First-principles data

Task: estimate the PET-MAD-S 1.6 (machine-learned potential) result for ZnCdBr4 (P222_1, No. 17).
Answer: lowest Γ-point phonon frequency excluding acoustic modes (imaginary reported as negative) 26.34 1/cm

Task: estimate the PET-MAD-S 1.6 (machine-learned potential) result for Nb3V2Cr (Cmmm, No. 65).
Answer: lowest Γ-point phonon frequency excluding acoustic modes (imaginary reported as negative) 122.8 1/cm

Task: estimate the r2SCAN result for Sr2LuPO6 (Fm-3m, No. 225) (started as C2/m).
Answer: lowest Γ-point phonon frequency excluding acoustic modes (imaginary reported as negative) 81.31 1/cm, average electronic part of the relative permittivity 3.817, polarization-averaged long-wavelength refractive index 1.954 and double refraction (ne − no) 0.000

Q: What does PET-MAD-S 1.6 (machine-learned potential) give for PbGe3Si (Imm2, No. 44) (+1.5% uniaxial strain along [010])?
A: The lowest Γ-point phonon frequency excluding acoustic modes (imaginary reported as negative) is 33.06 1/cm.